First-principles data

## Y₂PdSb₂ in P-4m2
DFT (r2SCAN) results
net moment: 0.0 μB/atom

## Nd₃Mg₄Ge in I4/mcm
DFT (r2SCAN) results
remark: 4f moments left out; the magnetic order is undecided
net moment: 0.2 μB/atom

## CsScO₂ in Fd-3m
DFT (r2SCAN) results
net moment: 0.0 μB/atom

## La₃B₂N₅ in P2₁/c
DFT (r2SCAN) results
net moment: 0.0 μB/atom

## KGaSb₄ in Pnma
DFT (r2SCAN) results
net moment: 0.0 μB/atom

## orthorhombic perovskite cadmium hafnate
DFT (r2SCAN) results
net moment: 0.0 μB/atom

## La₅S₄Br in R-3m
rev-vdW-DF2 results
net moment: 0.0 μB/atom

## Sr₄Ta₂O₉ in P-3c1
hybrid DFT (HSE06) results
net moment: 0.0 μB/atom

## SrGa2S4 in Fddd
r²SCANh results
net moment: 0.0 μB/atom

## Li8PdO6 in R-3
DFT (r2SCAN) results
net moment: 0.0 μB/atom

## MnPd2Ag in I4/mmm
DFT (r2SCAN) results
net moment: 0.0 μB/atom

## Ti4CN3 in I4/mmm
r²SCAN-L results
net moment: 0.0 μB/atom

## CaHfN₂ in R-3m
r²SCAN+rVV10 results
net moment: 0.0 μB/atom

## Cs₂TeOF₄ in Cmcm
r²SCAN+rVV10 results
net moment: 0.0 μB/atom

## barium manganese arsenide (BaMn₂As₂) in P-3m1
DFT (r2SCAN) results
net moment: 0.0 μB/atom

## VSBr in I-4m2
DFT (r2SCAN) results
remark: the magnetic order is undecided
net moment: 0.0 μB/atom

## weberite-type La3TaO7 in Cmcm
r²SCANh results
net moment: 0.0 μB/atom

## D024 TiPt₃
DFT (r2SCAN) results
net moment: 0.0 μB/atom

## Cd4Se3S in I-42m
r²SCAN+rVV10 results
net moment: 0.0 μB/atom

## Cs₃Bi₇Se₁₂ in Cm
r²SCAN+rVV10 results
net moment: 0.0 μB/atom

## La₂FeRhSi₂ in P-4m2
DFT (r2SCAN) results
net moment: 0.0 μB/atom

## Tm2C2Te in C2/m
r²SCAN+rVV10 results
remark: 4f moments left out
net moment: 0.0 μB/atom

## In₇Te in Fm-3m
DFT (r2SCAN) results
net moment: 0.0 μB/atom

## GdTaSi in I4/mmm
DFT (r2SCAN) results
net moment: 0.0 μB/atom